Calculated properties

formula	symmetry	system	lab value	method	remark	calculated electronic band gap [eV]
Ti2HfZn	No. 139	lattice fixed to that of Ti2NbZn	-	r²SCAN+SOC	-	0.00
Ti3VCr2N6	C2/m	-	-	HSE12	-	0.00
Ga4Pb	I4/m	-	-	r²SCAN+rVV10	-	0.00
Mg3Cu2Pb	P4/mmm	-	-	HSE06 hybrid DFT	-	0.00
YTiInGa	F-43m	-	-	r²SCAN+D3(BJ)	not the ground state	0.00
YCuOS	No. 129	at 5 GPa	-	DD-RSH-CAM	-	3.63
Mg2ZnSeTe2	No. 119	-	-	HISS	-	2.81
AlTaO4 (aluminum orthotantalate)	No. 216	-	-	HSE06 hybrid DFT	-	6.47
Cd3ZnSe3Te	P3m1	-	-	r²SCAN-L	-	0.85
Cs2LiAlCl6	No. 225	lattice fixed to that of Cs2LiScCl6	-	DFT (PBEsol)	-	3.88
PbNb2O6 (lead niobate)	No. 12	-	-	HSEsol	-	3.64
MgCd4O5	No. 82	under uniaxial strain of -2.25% in the [001] direction, other dimensions fixed	-	HSE06 hybrid DFT	-	1.66
wurtzite BeO	P63mc	+1.8% shear strain between [11-20] and [0001]	unstrained BeO (wurtzite, P63mc): band gap 10.5 eV (approximate value)	HSE06 hybrid DFT	-	9.50
Ti2InGa	No. 123	lattice fixed to that of Ti2InAl	-	HSEsol	-	0.00
lithium niobite (LiNbO2)	-	+2.4% (11-20) biaxial strain, out-of-plane dimension fixed	-	DFT-LDA	-	1.45
In3AsS3	No. 8	-	-	DFT-LDA	doubtful: the gap is so narrow that the bands may be crossed or inverted	0.07
MgHgSe2	No. 11	-	-	evGW0@r²SCAN	-	1.60
YSeI	Pmmn	-1% biaxial strain in the (001) plane	-	DFT-LDA	-	1.81
Ga2BP3	No. 156	+1.2% strain applied along the [0001] axis	-	B3LYP	-	2.15
CsRb2KS2	P-4m2	-	-	HSE06 hybrid DFT	-	2.86
Ni2Cu2Al	I4/mmm	-1% biaxial strain in the (001) plane	-	r2SCAN meta-GGA	-	0.00
CuAgAl2Se2Te2	P1	-	-	HISS	-	2.63
NaLaO2 (sodium lanthanum oxide)	No. 160	-	-	r2SCAN meta-GGA	-	4.15
α-elemental boron	-	at 2.5 GPa	B (phase not stated) at ambient pressure: band gap 1.58 eV (300 K)	HSE06 hybrid DFT	-	2.09
Mo3Co	No. 223	-	-	HSE12s	-	0.00
Ba4SSe3	No. 65	-2.4% biaxial strain parallel to (100)	-	DFT-LDA	-	1.76
SnGe2S5Te	No. 1	lattice fixed to that of Hf2SnS5Te	-	HSE06+D3(BJ)	-	0.96
In4AlPAs4	No. 160	-2% strain applied along the [11-20] axis	-	PBEsol0	-	1.51
GePb3	I-42d	-	-	HSE06 hybrid DFT	-	0.00
ZnWO4	P2/c	-1.2% uniaxial strain along [001]	-	r²SCAN+D3(BJ)	-	3.29
MgScNi	I4mm	-	-	r2SCAN meta-GGA	-	0.00
Ba4Cd2Bi3As	No. 8	-	-	r²SCAN+SOC	-	0.00